First-principles data

When ordered Cu2Cd0.5Zn0.5GeO4 [No. 3] is calculated with r²SCAN, the E_form is -1.22 eV/atom.
When HgCd2Te3 [No. 9] is calculated with r2SCAN+rVV10, the E_form is -0.40 eV/atom.